Simulation summary

the reaction Ti(CH3CH(CH3)O)3* → Ti(CH3CH(CH3)O)2* + CH3CH(CH3)O* on Si-terminated C54-TiSi2(111); optB88-vdW//rev-vdW-DF2 (remark: this method puts whole depositions too far uphill); reaction energy with each species adsorbed separately 0.51 eV
H-passivated Si(001)-(2×1) with +1.5% biaxial in-plane strain, reaction H(g) + H* → H2(g) (abstraction by a radical) at a surface Si atom, 2.44 nm² surface cell; ωB97M-V//r2SCAN+rVV10 (remark: not checked against measurements); reaction energy ΔE, separated reactants → separated products -1.00 eV; E(adsorbed products) − E(separated reactants), before desorption -1.03 eV; product desorption energy 0.04 eV